bare NiSi(010), in the setting Pnma, whose b is the shortest axis, surface Ni atom (bonded to 6 Si, and to Mo of the adsorbate; 1.3 Å below the adsorbate-free surface's top heavy atom) beside intact adsorbed MoO2Cl2, coverage 0.89 per nm² / RPBE ΔSCF on r²SCAN+rVV10 geometries (remark: its lab check passed, but had no case like this; the thin slab distorts; the surface is metastable, as it has a lower form; its calibration, in a metal, may not carry over) / nickel 2p3/2 electron binding energy below the Fermi level after calibration against a single experimental peak 853.48 eV
clean NiAl(110), surface Ni atom (bonded to 6 Al and 4 Ni, and to P of the adsorbate; 0.1 Å above the adsorbate-free surface's top heavy atom) beside intact adsorbed PCl3, surface concentration Γ = 1.08 nm⁻² / r²SCAN ΔSCF on r²SCAN+rVV10 geometries (remark: its lab check passed, but had no case like this; at best metastable, as a reacted form is lower) / nickel 2p3/2 electron binding energy below the Fermi level after calibration against a single experimental peak 853.36 eV / nickel 2p3/2 core-electron binding energy shift (ΔCEBE) from the same level in the substrate 0.48 eV / Ni 2p3/2 core-level shift excluding final-state screening, relative to the same line of the substrate 0.58 eV / final-state relaxation term in BE(Ni 2p3/2) − BE(substrate Ni 2p3/2) -0.10 eV